DFT results

Compound, Case, Theory, Remark, Result
H interstitial near the amorphous La2O3/amorphous HfO2 interface, "charge-dependent bonding (+1: 1 La + 1 O, -1: 3 La), 5.3 Å within a-La2O3 from interface 2", r²SCAN, "one site in one model; a metastable level in HSE06; includes a wider rearrangement of the stack; the H stays a proton, with its electrons on the stack's own atoms; the same calculation in HSE06 missed its lab check", (+1/0) charge transition level above the a-La2O3 VBM 3.53 eV; (0/-1) charge transition level above the a-La2O3 VBM 0.95 eV
an O vacancy near the interface of amorphous La2O3 on amorphous SiO2, "3.3 Å into the amorphous SiO2 from interface 2, at a site bonded to 2 Si", TASK, one site in one model; a metastable level in HSE06; a nearby site is lower; a lower state of another sort isn't counted; the same calculation in HSE06 missed its lab check, (+2/+1) charge transition level above the a-La2O3 VBM 1.11 eV